Computed values

| crystal | space group | system | method | remark | ²⁷Al C$_{Q}$ [MHz] | spin density integrated over the atom's Voronoi cell [electrons] | d-projected spin magnetization within the atom's PAW sphere [electrons] |
|---|---|---|---|---|---|---|---|
| wurtzite AlN | P6$_{3}$mc, #186 | Ni on the Al site (Ni$_{Al}$), charge +1, spin 1, about C3v symmetry, nucleus: Al with 4 N at 1.89 Å, 5.03 Å from the atom with the most spin | hybrid DFT (HSE06) | may be spin-contaminated | 0.47 | 0.002 | 0.001 |